{"compound": "hydroxylated α-cristobalite SiO₂(101) (single silanols, 4.9 OH/nm²)", "system": "reaction Si-O-H* + SiCl4 → Si-O-SiCl3* + HCl (next cycle's ligand exchange; following O-H* + SiCl4 → O-SiCl3* + HCl and then O-SiCl3* + H2O → O-SiCl2(OH)* + HCl and then O-SiCl2(OH)* + H2O → O-SiCl(OH)2* + HCl and then O-SiCl(OH)2* + H2O → O-Si(OH)3* + HCl; the grafted Si is bonded to one O of the surface), 1.63 nm² cell", "method": "RPBE//r2SCAN+rVV10", "remark": "r2SCAN+rVV10 missed its lab check on barriers; a higher saddle may lie on the way", "energy barrier relative to the adsorbed reactants [eV]": 1.00, "TS energy relative to isolated reactants [eV]": 1.28, "back-reaction barrier from the surface-bound products [eV]": 1.16, "overall energy barrier including desorption (largest rise from any state to a subsequent one) [eV]": 1.28}